Simulation summary

Crystal  Space group  System  Functional  Remark  Relaxation energy (charge 0, from the geometry of charge -1) [eV]  Huang Rhys factor (charge 0, from the geometry of charge -1)  Effective phonon energy (charge 0, along the 0/-1 configuration coordinate) [meV]  Effective phonon energy (charge -1, along the 0/-1 configuration coordinate) [meV]  Emission width at 0 K (hole capture at charge -1) [eV]
polar orthorhombic HfO2  Pca21, #29  silicon on the hafnium site, spin-polarized, total moment 0 μB at charge state 0 and 1 μB at charge state -1, not the lowest-energy structure but a metastable one at charge state 0  HSE  such values missed their lab check  2.13  49  40  26  0.49